Simulation summary

Within PBEsol, the band of the antisymmetric Mo-Cl stretch of Cl bonded to Mo (one mode per cell) at the reacting site after the step O-MoCl4* + H2S → O-MoCl3(SH)* + HCl (earlier: MoCl5 binds at O-H and loses Cl as HCl) on (101) surface of α-cristobalite SiO2 with 4.9 Q³ silanols/nm² (cell area 1.6 nm²) (remark: such values missed their lab check in r2SCAN+rVV10; the product may have lower forms; less sure, as it couples to atoms that were held) is found to have a harmonic frequency of 379 cm^-1.